First-principles data

Q: What does r²SCAN-D4//ωB97X-D3(BJ) give for the dissociative attachment of a free electron to AsF2Cl (gas phase, products AsFCl⁻ and F) (remark: not checked against measurements)?
A: The 0 K thermochemical threshold energy is 3.40 eV.

Task: estimate the r²SCAN-D4//ωB97X-D3(BJ) result for the dissociative attachment of a free electron to SnFI2 (gas phase, products SnFI⁻ and I) (remark: not checked against measurements).
Answer: 0 K thermochemical threshold energy -0.60 eV

Task: estimate the r²SCAN-D4//ωB97X-D3(BJ) result for electron-impact dissociative attachment of PtOBr2 gas forming PtBr2 and O⁻ (remark: not checked against measurements; a ground state's spin is unsure).
Answer: 0 K thermochemical threshold energy 1.50 eV

Task: estimate the r²SCAN-D4//ωB97X-D3(BJ) result for the gas-phase ion-pair formation e⁻ + TeMe → Te⁻ + CH3⁺ + e⁻ (remark: not checked against measurements).
Answer: 0 K thermochemical threshold energy 10.36 eV

Task: estimate the B2GP-PLYP-D3(BJ)//ωB97X-D3(BJ) result for the gas-phase ion-pair formation e⁻ + COBr2 → CBr2⁺ + O⁻ + e⁻ (remark: not checked against measurements).
Answer: 0 K thermochemical threshold energy 14.56 eV

Q: What does r²SCAN-D4//ωB97X-D3(BJ) give for the gas-phase ion-pair formation e⁻ + AsH2(tBu) → AsH(tBu)⁺ (rearranged) + H⁻ + e⁻ (remark: not checked against measurements)?
A: The 0 K thermochemical threshold energy is 10.06 eV.

Q: What does PBE0-D3(BJ)//ωB97X-D3(BJ) give for the gas-phase dissociative ionization e⁻ + HiPr-amd → (CH3)2CHNC(CH3)NH⁺ (rearranged) + iPr + 2 e⁻ (parent molecule: N,N'-diisopropylacetamidine)?
A: The 0 K thermochemical threshold energy is 8.97 eV.

Task: estimate the B2GP-PLYP-D3(BJ)//ωB97X-D3(BJ) result for the formation of the ZnF⁺/F⁻ ion pair in electron collisions with free ZnF2 molecules (remark: not checked against measurements).
Answer: 0 K thermochemical threshold energy 11.16 eV

Task: estimate the ωB97M-V//ωB97X-D3(BJ) result for the gas-phase dissociative ionization e⁻ + Si3H8 → Si2H5 + SiH3⁺ + 2 e⁻ (remark: not checked against measurements).
Answer: 0 K thermochemical threshold energy 11.20 eV

Task: estimate the ωB97M-V//ωB97X-D3(BJ) result for the gas-phase dissociative electron attachment e⁻ + MoO2(OMe) → MoO2 + OCH3⁻ (remark: not checked against measurements).
Answer: 0 K thermochemical threshold energy 2.91 eV

Task: estimate the B2GP-PLYP-D3(BJ)//ωB97X-D3(BJ) result for the gas-phase dissociative electron attachment e⁻ + GeMe3(acac) → GeMe2(acac)⁻ (rearranged) + CH3 (acac: acetylacetonato) (remark: not checked against measurements).
Answer: 0 K thermochemical threshold energy 1.17 eV

Task: estimate the CCSD(T)//ωB97X-D3(BJ) result for electron-impact dissociative attachment of POF3 gas forming PF3 and O⁻ (remark: not checked against measurements).
Answer: 0 K thermochemical threshold energy 4.19 eV

Q: What does r²SCAN-D4//ωB97X-D3(BJ) give for the gas-phase EI fragmentation HCOOH + e⁻ → [HOCH]⁺ + O + 2e⁻ (parent molecule: formic acid)?
A: The 0 K thermochemical threshold energy is 16.34 eV.

Q: What does B2GP-PLYP-D3(BJ)//ωB97X-D3(BJ) give for the gas-phase EI fragmentation CaH2 + e⁻ → [CaH]⁺ + H + 2e⁻ (remark: not checked against measurements)?
A: The 0 K thermochemical threshold energy is 8.06 eV.

Q: What does CCSD(T)//ωB97X-D3(BJ) give for the formation of the CH2C⁺/H⁻ ion pair in electron collisions with free C2H3 molecules (parent molecule: vinyl radical) (remark: not checked against measurements)?
A: The 0 K thermochemical threshold energy is 13.94 eV.

Task: estimate the r²SCAN-D4//ωB97X-D3(BJ) result for gas-phase dissociative attachment (e + MnBr(CO)2 → CO + MnBr(CO)⁻) (remark: not checked against measurements).
Answer: 0 K thermochemical threshold energy -0.65 eV

Q: What does r²SCAN-D4//ωB97X-D3(BJ) give for the gas-phase ion-pair formation e⁻ + Nb(O)Me → NbO⁺ + CH3⁻ + e⁻ (remark: not checked against measurements)?
A: The 0 K thermochemical threshold energy is 10.05 eV.

Q: What does r²SCAN-D4//ωB97X-D3(BJ) give for gas-phase dissociative attachment (e + Si(CF3)Cl2 → CF3 + SiCl2⁻) (remark: not checked against measurements)?
A: The 0 K thermochemical threshold energy is 0.47 eV.

Q: What does ωB97M-V//ωB97X-D3(BJ) give for the gas-phase dissociative ionization e⁻ + 1,2,4,5-C6H2F4 → C6HF4⁺ (SMILES Fc1[c]c(F)c(F)cc1F) + H + 2 e⁻ (parent molecule: 1,2,4,5-tetrafluorobenzene) (remark: a ground state's spin is unsure; spin-contaminated)?
A: The 0 K thermochemical threshold energy is 14.43 eV.

Task: estimate the PBE0-D3(BJ)//ωB97X-D3(BJ) result for the gas-phase dissociative ionization e⁻ + Mo(MeCp)(CO)2 → Mo(CO)2 + MeCp⁺ + 2 e⁻ (remark: not checked against measurements; a ground state's spin is unsure).
Answer: 0 K thermochemical threshold energy 12.18 eV

Task: estimate the r²SCAN-D4//ωB97X-D3(BJ) result for the gas-phase dissociative ionization e⁻ + MoCp2Cl2 → MoCp2Cl⁺ + Cl + 2 e⁻ (remark: not checked against measurements; a ground state's spin is unsure).
Answer: 0 K thermochemical threshold energy 9.17 eV

Task: estimate the r²SCAN-D4//ωB97X-D3(BJ) result for the gas-phase ion-pair formation e⁻ + ZrCpH → ZrH⁺ + Cp⁻ + e⁻ (remark: not checked against measurements).
Answer: 0 K thermochemical threshold energy 9.57 eV

Q: What does ωB97M-V//ωB97X-D3(BJ) give for the gas-phase dissociative ionization e⁻ + SiMe3(SMe) → SiMe2(SMe)⁺ + CH3 + 2 e⁻ (remark: not checked against measurements)?
A: The 0 K thermochemical threshold energy is 9.84 eV.

Q: What does ωB97M-V//ωB97X-D3(BJ) give for Bi–O bond scission on electron attachment to gas-phase BiO giving Bi⁻ and neutral O (remark: not checked against measurements)?
A: The 0 K thermochemical threshold energy is 2.38 eV.